GaIn6As7 (Cm, No. 8), Sn_{In} defect (site 6 of 6), on 1 of 18 sublattice sites by SevenNet-l3i5+D3(BJ) (machine-learned potential) -> substitution energy 0.6 eV
In5N3As2 (R-3m, No. 166), P_{N} defect (site 1 of 2), doped with 16.7% phosphorus by r²SCAN -> electronic density of states near the Fermi level (within about 0.4 eV) 0.260 states/eV per atom
Zn9Cu2Ca (P6/mmm, No. 191), V_{Cu} (q = 0) defect, 36-atom simulation cell, with respect to the elemental phases by PET-OMAD-S (machine-learned potential) -> defect formation energy 0.8 eV
Pt2ScSi (Cmcm, No. 63) by MS1 -> ΔH_f -1.2 eV/atom